formula; case; method; remark; gallium-71 quadrupolar coupling C_Q [MHz]; quadrupole asymmetry parameter η
a-In-Ga-O (cation ratio In:Ga = 1:2); "Ga atom (bonded to 4 O; 3.52 Å from the defect) at an O vacancy (charge +2; the missing O was bonded to 2 Ga; nearest metals Ga at 2.2 Å, Ga at 2.7 Å, Ga at 2.9 Å, In at 3.4 Å and In at 3.5 Å)"; DFT-r2SCAN; "such values missed their lab check; a learned potential made the glass"; -15.5; 0.44